When substitutional N on the O site in m-HfO2 (charge state -1, at the O site coordinated by 4 Hf at 2.14–2.25 Å) is calculated with r²SCAN, the mean Bader charge on 2 Hf atoms at 2.1 Å from the defect centre is 2.60 e, the mean Bader charge on 2 Hf atoms at 2.2 Å from the defect centre is 2.61 e, the Bader charge of one O atom 2.6 Å from the defect center (lower value of the 2 types at that distance) is -1.35 e, the q_Bader(O) for one atom 2.6 Å from the defect center (higher of 2 distinct values at this distance) is -1.29 e, the mean Bader charge on 2 O atoms at 2.7 Å from the defect centre is -1.35 e and the QTAIM charge of a single O atom 2.8 Å away from the defect centre is -1.35 e.